First-principles data

compound	symmetry	case	functional	result
Cu(BF4)F	C2/c	-	r²SCAN	calculated density 3.29 g/cc; energy relative to competing phases -34 meV atom⁻¹; cohesive energy per atom 4.60 eV atom⁻¹
K2Ni3Se4	Fddd	-	AMSET without the carriers' screening of phonons (r2SCAN's bands fitted to HSE06's, with spin-orbit coupling)	AMSET-calculated hole mobility μh at 600 K 9 cm²/Vs; peak thermoelectric power factor (PF) for holes calculated with AMSET at 600 K 13.2 μW/(cm K²); S (AMSET, p = 10¹⁹ cm⁻³, T = 600 K) 483 uV/K; ZT_max (p-type, T = 600 K, κph assumed) 0.59; AMSET-calculated p-type mobility at 600 K along the axis with the second-highest mobility 13 cm²/Vs; inverse hole lifetime due to polar phonons in the impurity-free crystal at 600 K 202.7 per ps
Ru2FeSi	Fm-3m	(211) surface	GGA-PBEsol	γ_surf 2.83 J/m2
SbTe5	P2/m	-	HSE06, intrinsic part, bands filled at 300 K	spin Hall conductivity (HSE06) 303 ħ/e S/cm; SHC for spin along the spin-current direction (HSE06) 186 ħ/e S/cm